[r2SCAN] CaMgAuAl in C2/m: lightness in the CIE L*a*b* color space = 80, CIELAB red-green coordinate a* = 0.00, CIE 1976 b* coordinate = -1, C*ab = 1
[r2SCAN] CLa₄O₃ in Cmmm, No. 65: lightness in the CIE L*a*b* color space = 57, CIELAB red-green coordinate a* = -2, CIE 1976 b* coordinate = 17, C*ab = 17
[r2SCAN] ordered SrIr₂Sn₀.₅Ge₁.₅ in P4̄m2, No. 115: lightness in the CIE L*a*b* color space = 77, CIELAB red-green coordinate a* = 2, CIE 1976 b* coordinate = 2, C*ab = 3
[r2SCAN] Al₂Zn₃ in R3̄m, No. 166: lightness in the CIE L*a*b* color space = 95, CIELAB red-green coordinate a* = -1, CIE 1976 b* coordinate = -2, C*ab = 2
[r2SCAN] Au2GaBi2 in C2/m: lightness in the CIE L*a*b* color space = 88, CIELAB red-green coordinate a* = 0.00, CIE 1976 b* coordinate = 0.00, C*ab = 0.00
[r2SCAN] Ni3Ir in P63/mmc: lightness in the CIE L*a*b* color space = 85, CIELAB red-green coordinate a* = 0.00, CIE 1976 b* coordinate = 0.00, C*ab = 0.00
[r2SCAN] AsBiNi in P2₁/c, No. 14: lightness in the CIE L*a*b* color space = 82, CIELAB red-green coordinate a* = 0.00, CIE 1976 b* coordinate = -1, C*ab = 1
[r2SCAN] GaNZr₃ in Cmcm, No. 63: lightness in the CIE L*a*b* color space = 74, CIELAB red-green coordinate a* = 2, CIE 1976 b* coordinate = 2, C*ab = 3
[r2SCAN] MgSr₂ in I4/mmm, No. 139: lightness in the CIE L*a*b* color space = 82, CIELAB red-green coordinate a* = 1, CIE 1976 b* coordinate = 12, C*ab = 12
[r2SCAN] Ho₂InNi₂ in P4/mbm, No. 127: lightness in the CIE L*a*b* color space = 80, CIELAB red-green coordinate a* = 0.00, CIE 1976 b* coordinate = 3, C*ab = 3
[r2SCAN+rVV10] SrLaPd in Cmcm: lightness in the CIE L*a*b* color space = 76, CIELAB red-green coordinate a* = 2, CIE 1976 b* coordinate = 8, C*ab = 8
[r2SCAN] In₂NbTi₃ in P3̄m1, No. 164: lightness in the CIE L*a*b* color space = 80, CIELAB red-green coordinate a* = -1, CIE 1976 b* coordinate = 5, C*ab = 5